* Ga4AlSb5 [R3m], (11-20)-oriented surface, slab thickness = 4.3 Å: DFT-PBE (remark: doubtful: it includes the strain energy of another functional's geometry) surface energy 0.40 J/m2
* TiGaSb [Fdd2], (100)-oriented surface, slab thickness = 7.9 Å: DFT-PBEsol surface energy 1.40 J/m2
* tetragonal cesium superoxide [I4/mmm], (001)-oriented surface, slab thickness = 10.7 Å: DFT-PBEsol surface energy 0.12 J/m2
* RuAl2 [I4/mmm], (100)-oriented surface, slab thickness = 4.7 Å: TPSS (remark: doubtful: it includes the strain energy of another functional's geometry) surface energy 2.75 J/m2
* PbSiGe2 [R3m], (11-20)-oriented surface, slab thickness = 10.6 Å: DFT (LDA) (remark: doubtful: it includes the strain energy of another functional's geometry) surface energy 0.77 J/m2
* hcp lithium [P63/mmc], (0001)-oriented surface, slab thickness = 7.6 Å: rSCAN surface energy 0.50 J/m2
* rutile germanium dioxide, (100)-oriented surface, slab thickness = 6.7 Å: RPBE (remark: doubtful: it includes the strain energy of another functional's geometry) surface energy 0.52 J/m2
* WZ aluminum arsenide, (11-20)-oriented surface, slab thickness = 10.0 Å: PET-OMat-S+D3(BJ) (machine-learned potential) surface energy 0.89 J/m2